Simulation summary

GAM predicts that RaIrPtO₆ (P-31c, No. 163) (remark: doubtful) has a volume of 16.4 Å³ per atom.
DFT (PBEsol) predicts that K₂WCl₄I₂ (I4/mmm, No. 139) has a formation energy of -1.16 eV per atom.
WC gives ScZrNi₄Al₂ (P-6m2, No. 187) a volume of 14.2 Å³ per atom.
GAM predicts that Ti3MoRu2 (P4/mmm) has a bulk modulus of 188 GPa.
DD-r2SCANH predicts that Li₄UO₅ (I4/m, No. 87) (+2.25% biaxial strain in the (001) plane) has a calculated smallest direct gap of 5.111 eV.
rev-vdW-DF2 predicts that BiSb₃S₂Se₂Te₂ (Pm, No. 6) (-2.4% uniaxial strain along [100]) has an energy relative to the unstrained cell of 2.981 meV/atom and a uniaxial stress, positive in tension of -1.349 GPa.
r2SCAN meta-GGA gives Pd₂NiSi₄ (C2/m, No. 12) (+1.6% uniaxial strain along [100], other dimensions held) a mean distance to the nearest neighbour of 2.401 Å, a shortest distance from Si to its first shell of neighbours of 2.340 Å and a longest distance from Si to its first shell of neighbours of 2.539 Å.
r2SCAN meta-GGA gives ordered Sb₂Se₀.₅Te₂.₅ (Imm2, No. 44) (at 3 GPa) a lattice constant a of 4.194 Å, a lattice constant b of 6.137 Å, a lattice constant c of 22.71 Å, a density of 6.841 g/cm³, a mean distance to the nearest neighbour of 2.998 Å and a shortest distance from Se to its first shell of neighbours of 2.914 Å.
DFT-LDA predicts that Co₃Pt₅ (P4/mmm, No. 123) has a density of states within about 0.2 eV of the Fermi level of 1.048 states/eV per atom, a spin polarisation near the Fermi level of -43.93 %, a largest spin moment on one atom of 1.885 μB and an orbital moment of the most magnetic element of 0.039 μB.
DFT (PBEsol) predicts that MnCo3Pd2Ni2 (P-4m2) has a volume of 11.9 Å³ per atom.
DFT (PBEsol) gives Fr₄MgP₂ (R-3m, No. 166) a shear modulus (Hill average) of 5.59 GPa, a Young's modulus (Hill average) of 14.62 GPa, an elastic constant C11 of 21.57 GPa, an elastic constant C12 of 8.49 GPa, an elastic constant C13 of 6.32 GPa and an elastic constant C33 of 29.36 GPa.
r2SCAN meta-GGA gives Na₆CdSn₂ (C2/m, No. 12) a lattice constant a of 10.25 Å, a lattice constant b of 5.458 Å, a lattice constant c of 9.351 Å, a density of 3.116 g/cm³, a mean distance to the nearest neighbour of 3.041 Å and a β of the conventional cell of 96.63 °.
DFT (PBEsol) gives Nb₄B₂PtSe (P-6m2, No. 187) a formation energy of -0.62 eV per atom.
AM05 predicts that V5CuOs4 (P4/mmm) has a density of states within about 0.2 eV of the Fermi level of 1.259 states/eV per atom.
BLYP gives Ru2Cu3PtAl6 (P4/mmm) a density of states within about 0.4 eV of the Fermi level of 0.282 states/eV per atom.
HSE06+D3 gives C₂H₆Cl₅SeTa (Cmc2₁, No. 36) (-2% biaxial strain in the (001) plane) a volume of 17.7 Å³ per atom.
DFT (PBEsol) gives YRu₂P₂ (P4/nmm, No. 129) a density of states within about 0.2 eV of the Fermi level of 0.525 states/eV per atom.
BEEF-vdW predicts that HfSnMo₂O₁₀ (P-1, No. 2) has a calculated smallest direct gap of 2.959 eV.
PET-MAD-S 1.6 (machine-learned potential) predicts that wurtzite mercury(II) sulfide (remark: doubtful: it includes the strain energy of another functional's geometry) has an energy relative to the P3221 structure of 36.42 meV/atom.
mBEEF predicts that LuFeSi (Pnma, No. 62) has a volume of 15.6 Å³ per atom.
DFT (PBEsol) predicts that Co3Pb2Al (I4/mmm) (on the lattice of Co3Ga2Al) has a mean distance to the nearest neighbour of 2.408 Å and a mean distance from the Pb site to its 8 nearest neighbours of 2.474 Å.
HSE06 hybrid DFT predicts that FeZnPb₂O₆ (R3, No. 146) (on the lattice of FeZnSn2O6) has a magnetic moment of 0.40 μB per atom.
r2SCAN meta-GGA gives La₃TiAl₂O₉ (P-3m1, No. 164) (+1.5% biaxial strain in the (11-20) plane) a magnetic moment of 0.07 μB per atom.
MACE-MPA-0 (machine-learned potential) predicts that TaCu₂ (Fd-3m, No. 227) (+1.6% biaxial strain in the (110) plane) has an energy relative to the unstrained cell of 5.293 meV/atom and a mean in-plane stress, positive in tension of 3.787 GPa.
r2SCAN-L gives TaW2S4Se2 (P3m1) (remark: doubtful: it includes the strain energy of another functional's geometry) a formation energy of -0.84 eV per atom.
r2SCAN meta-GGA predicts that Nb₃W₂Mo₃ (Immm, No. 71) (-1% biaxial strain in the (001) plane) has a density of states within about 0.2 eV of the Fermi level of 0.446 states/eV per atom, an energy relative to the unstrained cell of 4.256 meV/atom and a mean in-plane stress, positive in tension of -4.303 GPa.
DFT (PBEsol) predicts that Au₂Zn₃Ga₃ (R32, No. 155) (remark: without LO-TO splitting) has a highest zone-center phonon of 262 cm⁻¹.
DFT (PBEsol) predicts that CuTiNS (R-3m, No. 166) (at 4 GPa) has a volume of 12.2 Å³ per atom.
DFT (PBEsol) predicts that strontium manganese trioxide (R-3c, No. 167) (spins ferromagnetic) has a formation energy of -2.34 eV per atom.
In experiments on Ni3Si (Pm-3m), the formation enthalpy is -148.5 kJ/mol (L12). RPA@PBEsol predicts that Ni3Si (Pm-3m) (remark: doubtful: it includes the strain energy of another functional's geometry) has a formation energy of -0.40 eV per atom.
HSE06 hybrid DFT predicts that Cs₂In₃I₂Br₃ (C2/m, No. 12) has a volume of 45.7 Å³ per atom.
r2SCAN meta-GGA gives a sheet of CrAsS4 a work function of 5.86 eV.